DFT results

When the Ca–W complex (Ca<sub>Hf</sub>–W<sub>Hf</sub>) in monoclinic HfO<sub>2</sub> (P2<sub>1</sub>/c) (charge -2, spin 1, about C1 symmetry, nucleus: W with 7 O at 1.97 to 2.21 Å, part of the defect and with the most spin) is calculated with HSE (remark: transition-metal guests' couplings missed their lab check; much of the isotropic part may be the PAW potential's error; the PAW potential made test molecules' isotropic parts too large; the orbital term is left out, and may be large; the isotropic part lacks core polarization; in a test radical the isotropic part was over 25% off the all-electron value), the principal ¹⁸³W hyperfine coupling constant (smallest in magnitude) is -157 MHz, the intermediate-magnitude principal value of A(¹⁸³W) is -179 MHz and the ¹⁸³W hyperfine coupling A<sub>zz</sub> (principal component with the largest absolute value) is -198 MHz. When a Si atom (in C8H21N2Si; bonded to 2 H and 2 N, and to 2 W of the surface) of reacted SiH2(NEt2)2 (split into C8H21N2Si (on W) and H (on W)) on clean (110) surface of tungsten (adsorbed at a surface density of 0.67 × 10¹⁴ per cm²) is calculated with PBEsol ΔSCF on r²SCAN+rVV10 geometries (remark: not checked against measurements; other products may be lower), the core-level Si 2p3/2 binding-energy shift (relative to Si bonded to 2 H and 2 N in gaseous SiH2(NEt2)2, after adding the adsorbate-free surface's work function) is -0.49 eV. We ran LAK on r²SCAN geometries on GaAlAs<sub>2</sub> (space group P-4m2) in which Si replaces 6.25% of the Ga atoms (6.8×10²⁰ cm⁻³) (ordered alloy, periodic dopants in charge state q = 0, undoped lattice parameters from r2SCAN, w/o SOC) (remark: the same calculation in HSE06 missed its lab check; the sampled k-points may miss some valleys) and found that its E<sub>F</sub> − E<sub>VBM</sub> is 2.137 eV, its doping-induced increase in optical bandgap is 0.189 eV, its electron optical effective mass is 0.355 m_e and its intraband plasma frequency is 1.63 eV. We ran LAK on r²SCAN geometries on a Zn atom (bonded to 4 O; 3.75 Å from the defect) at an O vacancy with one H 3.4 Å away (charge -1; as H on metal; the missing O was bonded to 1 Ga and 3 Zn; the metals nearest to the vacant site are Zn at 1.5 Å, Ga at 1.6 Å, Zn at 2.8 Å, Zn at 3.3 Å and Zn at 3.4 Å) in amorphous oxide with a metal composition of In:Ga:Zn = 1:1:2 (remark: such values missed their lab check; a learned potential made the glass; metals trap two of the electrons, and in HSE06 such forms are almost never as stable as charge +1) and found that its C_Q(⁶⁷Zn) is 20.6 MHz. We ran DFT-LDA on monoclinic (P21/c) ZrO<sub>2</sub> where Al occupies 3.12% of the cation sites and Cl occupies 1.56% of the anion sites (0 GPa, Zr<sub>31</sub>AlO<sub>63</sub>Cl quasirandom supercell, single configuration) (remark: not checked against measurements) and found that its relative energy with respect to the ferroelectric Pca2_1 phase is -37.4 meV per formula unit. When the reaction O-H* + GeF4 → O-GeF3* + HF (first ligand exchange) on α-cristobalite SiO<sub>2</sub>(101) with a single-silanol surface concentration of 4.9 × 10¹⁴ cm⁻² (periodic cell with a 1.63 nm² cross section) is calculated with r²SCAN+rVV10, the E<sub>HOMO</sub> − E<sub>vac</sub> of the slab before the reaction step is -8.31 eV, the slab LUMO energy relative to vacuum before the reaction step is -1.60 eV, the E<sub>HOMO</sub> − E<sub>vac</sub> of the slab after the reaction step with any gaseous product removed is -8.32 eV and the post-reaction slab LUMO (vs. vacuum, any volatile product removed) is -2.73 eV. We ran HISS on a divacancy (V2) (V<sub>Ge</sub>–V<sub>Ge</sub>) in Ge (M<sub>tot</sub> = 1 μ_B at q = -1, M<sub>tot</sub> = 2 μ_B at q = -2) (remark: the spin is unsure; the carrier changes its orbital on the way; from an extrapolated curve; such barriers missed their lab check, and real ones can be far lower) and found that its E<sub>b</sub>,n (classical, CC diagram, q = -1 before capture) is 0.16 eV. When the reaction Ge-Ge + H2S → Ge-SH + H-Ge of one molecule with one Ge-Ge bond in GeSe in the amorphous state (single bond picked as typical, 2.6 Å, attacked Ge with Se/Ge neighbour counts 3/1, leaving Ge with Se/Ge counts 2/1, angles 94° and 103° to the bond) is calculated with transition-state theory on r²SCAN+rVV10 (remark: not checked against measurements; a learned potential made the glass; other bonds change too; may be several orders of magnitude too high; the attacked bond doesn't fully break; no tunnelling or back reaction), the log10(r/s⁻¹) for the per-bond rate r at 25 °C and an equilibrium gas pressure of 1 bar is -27.0. We ran DD-PBE0 on HSE06 geometries on O-site C (C<sub>O</sub>) in rutile SnO<sub>2</sub> (charge +3, spin 1/2, about C1 symmetry, nucleus: Sn with 5 O at 2.00 to 2.04 Å, 2.81 Å from the atom with the most spin) (remark: this charge is never the stable one; a lower, rearranged state exists) and found that its integrated spin magnetization in the atom's Voronoi volume is 0.045 electrons. When the dissociation of adsorbed SiH<sub>2</sub>I<sub>2</sub> into adsorbed SiH<sub>2</sub>I and I on the Si-terminated (111) surface of C54-phase TiSi<sub>2</sub> with 8.8 preadsorbed Si atoms per nm² (simulation cell of 1.36 nm² in the surface plane) is calculated with r²SCAN+rVV10//rev-vdW-DF2 (remark: the same calculation in rev-vdW-DF2 missed its lab check on clean surfaces' barriers; the clean surface was searched harder than the layer; the clean surface's value is doubtful), the E<sub>TS</sub>(covered) − E<sub>TS</sub>(clean), both relative to the gas phase is 0.01 eV. We ran r²SCAN on a Ga atom (bonded to 5 O; 3.87 Å from the defect) at an O vacancy holding two H (charge 0; as two H on metals; the missing O was bonded to 2 In and 2 Ga; nearest metals Ga at 1.6 Å, Ga at 1.9 Å, In at 2.9 Å, In at 3.4 Å and In at 3.5 Å) in amorphous oxide with a metal composition of In:Ga:Zn = 3:2:1 (remark: not checked against measurements; a learned potential made the glass; includes a lasting rearrangement of the glass; with the core hole its sign may differ) and found that its initial-state Ga 1s core-level binding energy shift relative to the Ga average in the defect-free film is 0.42 eV and its initial-state Ga 1s core-level binding energy shift relative to the same atom in the defect-free structure is -0.06 eV. We ran r²SCAN+rVV10 on the AbbA BaC structure of the antiparallel (AP) bilayer with MgBr<sub>2</sub> above GaSe (site order bottom to top, uppercase = anion, coherently strained layers) (remark: not checked against measurements) and found that its valence band edge E<sub>v</sub> relative to the upper vacuum level (at fractional position 0.21 along the line from Γ to K) is -5.907 eV, its VBM weight on layer 1 from the bottom is 97 %, its VBM weight on layer 2 from the bottom is 3 %, its conduction band minimum at Γ relative to the top vacuum level is -3.546 eV, its fraction of the CBM probability density in layer 1 from the bottom is 98 % and its fraction of the CBM probability density in layer 2 from the bottom is 2 %.